Simulation summary

r²SCAN run on zinc-blende beryllium oxide finished: isotropic average of the lattice thermal conductivity tensor at 300 K = 425.4 W/(m·K), isotropic average of the lattice thermal conductivity tensor at 300 K in the absence of isotopic disorder = 437.5 W/(m·K) [measured: BeO (P63mc): thermal conductivity = 250 W/(m K) (substrate)]
PET-OMAD-S (machine-learned potential) run on cadmium oxide (P6_3/m) finished: isotropic average of the lattice thermal conductivity tensor at 300 K = 3.110 W/(m·K), basal-plane (⊥ c) lattice thermal conductivity at T = 300 K = 2.221 W/(m·K), c-axis lattice thermal conductivity at 300 K = 4.888 W/(m·K), isotropic average of the lattice thermal conductivity tensor at 300 K in the absence of isotopic disorder = 3.148 W/(m·K)
r²SCAN run on cubic gallium nitride, pressure: 12 GPa finished: isotropic average of the lattice thermal conductivity tensor at 300 K = 283.5 W/(m·K), isotropic average of the lattice thermal conductivity tensor at 300 K in the absence of isotopic disorder = 381.0 W/(m·K) [measured: GaN (P63mc) at ambient pressure: thermal conductivity = 220 W/(m K)]
r²SCAN run on MgBeO2 (Pmc21) finished: isotropic average of the lattice thermal conductivity tensor at 300 K = 23.24 W/(m·K), isotropic average of the lattice thermal conductivity tensor at 300 K in the absence of isotopic disorder = 23.63 W/(m·K)
r²SCAN run on calcium gallate (Fd-3m) finished: isotropic average of the lattice thermal conductivity tensor at 300 K = 7.004 W/(m·K), isotropic average of the lattice thermal conductivity tensor at 300 K in the absence of isotopic disorder = 7.026 W/(m·K)
r²SCAN run on barium zincate (Cmcm), pressure: 15 GPa finished: isotropic average of the lattice thermal conductivity tensor at 300 K = 9.717 W/(m·K), isotropic average of the lattice thermal conductivity tensor at 300 K in the absence of isotopic disorder = 9.841 W/(m·K)
PET-OMAD-S (machine-learned potential) run on Ga5As3Sb2 (R3m) finished: isotropic average of the lattice thermal conductivity tensor at 300 K = 16.44 W/(m·K), basal-plane (⊥ c) lattice thermal conductivity at T = 300 K = 17.82 W/(m·K), isotropic average of the lattice thermal conductivity tensor at 300 K in the absence of isotopic disorder = 16.71 W/(m·K)
r²SCAN run on Cu2AlGaO4 (P-3m1), (1+1) SL finished: isotropic average of the lattice thermal conductivity tensor at 300 K = 38.59 W/(m·K), basal-plane (⊥ c) lattice thermal conductivity at T = 300 K = 32.66 W/(m·K), isotropic average of the lattice thermal conductivity tensor at 300 K in the absence of isotopic disorder = 39.23 W/(m·K)
PET-OMAD-S (machine-learned potential) run on GaAl2Sb3 (P3m1), pressure: 4 GPa finished: isotropic average of the lattice thermal conductivity tensor at 300 K = 23.11 W/(m·K), basal-plane (⊥ c) lattice thermal conductivity at T = 300 K = 24.15 W/(m·K), c-axis lattice thermal conductivity at 300 K = 21.02 W/(m·K), isotropic average of the lattice thermal conductivity tensor at 300 K in the absence of isotopic disorder = 23.53 W/(m·K)
r²SCAN run on Mg5ZnO6 (P4/mmm) finished: isotropic average of the lattice thermal conductivity tensor at 300 K = 22.54 W/(m·K), basal-plane (⊥ c) lattice thermal conductivity at T = 300 K = 25.92 W/(m·K), c-axis lattice thermal conductivity at 300 K = 15.79 W/(m·K), isotropic average of the lattice thermal conductivity tensor at 300 K in the absence of isotopic disorder = 23.67 W/(m·K)
r²SCAN run on Hf2TiSiO8 (I-4m2) finished: isotropic average of the lattice thermal conductivity tensor at 300 K = 5.173 W/(m·K), basal-plane (⊥ c) lattice thermal conductivity at T = 300 K = 5.111 W/(m·K), c-axis lattice thermal conductivity at 300 K = 5.297 W/(m·K), isotropic average of the lattice thermal conductivity tensor at 300 K in the absence of isotopic disorder = 5.186 W/(m·K)
PET-MAD-S 1.6 (machine-learned potential) run on Ga2Te5 (I4/m), -2.4% biaxial strain in the (001) plane finished: isotropic average of the lattice thermal conductivity tensor at 300 K = 3.189 W/(m·K), basal-plane (⊥ c) lattice thermal conductivity at T = 300 K = 2.770 W/(m·K), c-axis lattice thermal conductivity at 300 K = 4.027 W/(m·K), isotropic average of the lattice thermal conductivity tensor at 300 K in the absence of isotopic disorder = 3.255 W/(m·K)
PET-OMat-S (machine-learned potential) run on Mg3BN3 (P4/mmm), -1.2% uniaxial strain along [110] finished: isotropic average of the lattice thermal conductivity tensor at 300 K = 13.26 W/(m·K), basal-plane (⊥ c) lattice thermal conductivity at T = 300 K = 15.21 W/(m·K), c-axis lattice thermal conductivity at 300 K = 9.345 W/(m·K), isotropic average of the lattice thermal conductivity tensor at 300 K in the absence of isotopic disorder = 13.63 W/(m·K)
PET-MAD-S 1.6 (machine-learned potential) run on ZnSiN2 (R-3m), +0.8% uniaxial strain along [0001] finished: isotropic average of the lattice thermal conductivity tensor at 300 K = 10.37 W/(m·K), basal-plane (⊥ c) lattice thermal conductivity at T = 300 K = 12.79 W/(m·K), c-axis lattice thermal conductivity at 300 K = 5.519 W/(m·K), isotropic average of the lattice thermal conductivity tensor at 300 K in the absence of isotopic disorder = 10.56 W/(m·K)
PET-OMat-S (machine-learned potential) run on ordered Mg0.5Zn0.5O (P-3m1), +0.5% uniaxial strain parallel to [0001] finished: isotropic average of the lattice thermal conductivity tensor at 300 K = 5.134 W/(m·K), basal-plane (⊥ c) lattice thermal conductivity at T = 300 K = 5.649 W/(m·K), c-axis lattice thermal conductivity at 300 K = 4.104 W/(m·K), isotropic average of the lattice thermal conductivity tensor at 300 K in the absence of isotopic disorder = 5.212 W/(m·K)
PET-OMAD-S (machine-learned potential) run on Zr3N2O3 (Cmcm) finished: isotropic average of the lattice thermal conductivity tensor at 300 K = 13.54 W/(m·K), isotropic average of the lattice thermal conductivity tensor at 300 K in the absence of isotopic disorder = 13.68 W/(m·K)